First-principles data

Calculations on the gas-phase reaction YCp2(tBu) → YCp2 + tBu with a collision-limit estimate on r2SCAN-D4//PBE0-D3(BJ) (remark: not checked against measurements) yield an upper bound on log10(k∞/s⁻¹) at 200 °C of -3.2, an upper bound on log10(k∞/s⁻¹) at 300 °C of 0.9 and an upper bound on log10(k∞/s⁻¹) at 400 °C of 3.8.
With a collision-limit estimate on PBE0-D3(BJ), we obtain for the gas-phase reaction Hf(NH2)(OMe)3 → Hf(OMe)3 + NH2 (remark: not checked against measurements) an upper bound on log10(k∞/s⁻¹) at 200 °C of -26.6, an upper bound on log10(k∞/s⁻¹) at 300 °C of -18.6 and an upper bound on log10(k∞/s⁻¹) at 400 °C of -13.0.
With a collision-limit estimate on CCSD(T)//PBE0-D3(BJ), we obtain for the gas-phase reaction SbCl2(NiPr2) → SbCl2 + NiPr2 (remark: not checked against measurements) an upper bound on log10(k∞/s⁻¹) at 200 °C of -6.2, an upper bound on log10(k∞/s⁻¹) at 300 °C of -1.6 and an upper bound on log10(k∞/s⁻¹) at 400 °C of 1.6.
With a collision-limit estimate on PBE0-D3(BJ), we obtain for the gas-phase reaction Ga(NEtMe)3 → Ga(NEtMe)2 + NEtMe (remark: not checked against measurements) an upper bound on log10(k∞/s⁻¹) at 200 °C of -11.2, an upper bound on log10(k∞/s⁻¹) at 300 °C of -5.6 and an upper bound on log10(k∞/s⁻¹) at 400 °C of -1.7.
With a collision-limit estimate on CCSD(T)//PBE0-D3(BJ), we obtain for the gas-phase reaction ReO3Et → ReO3 + Et (remark: not checked against measurements) an upper bound on log10(k∞/s⁻¹) at 200 °C of -16.0, an upper bound on log10(k∞/s⁻¹) at 300 °C of -9.8 and an upper bound on log10(k∞/s⁻¹) at 400 °C of -5.5.
Calculations on the gas-phase reaction MoO2(NMe2)2 → MoO2(NMe2) + NMe2 with a collision-limit estimate on PBE0-D3(BJ) (remark: not checked against measurements) yield an upper bound on log10(k∞/s⁻¹) at 200 °C of -15.1, an upper bound on log10(k∞/s⁻¹) at 300 °C of -8.9 and an upper bound on log10(k∞/s⁻¹) at 400 °C of -4.6.
With a collision-limit estimate on CCSD(T)//PBE0-D3(BJ), we obtain for the gas-phase reaction ReO3Me → ReO2Me + O (remark: not checked against measurements; a ground state's spin is unsure) an upper bound on log10(k∞/s⁻¹) at 200 °C of -52.0, an upper bound on log10(k∞/s⁻¹) at 300 °C of -39.8 and an upper bound on log10(k∞/s⁻¹) at 400 °C of -31.2.
With a collision-limit estimate on PBE0-D3(BJ), we obtain for the gas-phase reaction SnH2 → SnH + H (remark: not checked against measurements; spin-orbit coupling is treated only roughly) an upper bound on log10(k∞/s⁻¹) at 200 °C of -11.2, an upper bound on log10(k∞/s⁻¹) at 300 °C of -6.5 and an upper bound on log10(k∞/s⁻¹) at 400 °C of -3.2.